SrCd2Sb2 (P-3m1) was studied in r2SCAN+rVV10, where its crystallographic density D_x equals 6.11 g cm⁻³, its energy relative to competing phases equals -60 meV/atom and its E_coh equals 2.68 eV per atom. Within r2SCAN meta-GGA, a neutral Ge vacancy in Ca15Ge7Si2O32 (P1) is found to have a change in net spin moment caused by a single vacancy of 0.00 Bohr magnetons. Within r2SCAN meta-GGA, monoclinic NbSnO4 (Cm) is found to have an average volume per atom of 13.2 Å^3/atom. Within r2SCAN+D4, Ra2P (I-42d) is found to have an average volume per atom of 43.6 Å^3/atom. cubic Ti2Nd2O7 (Fd-3m) was studied in HSE06 hybrid DFT (remark: 4f levels left out), where its calculated VBM–CBM gap equals 4.51 eV. The (010) face of monoclinic SiTeSe (Cc) was studied in r2SCAN+rVV10, where its E_surf equals 0.58 J m-2. Within HSE06 hybrid DFT, La2MnHfW6O24 (P1) is found to have a calculated minimum direct energy gap of 4.53 eV. Be2GaPN4 (I-42m) was studied in HSE06 hybrid DFT, where its calculated minimum direct energy gap equals 4.73 eV.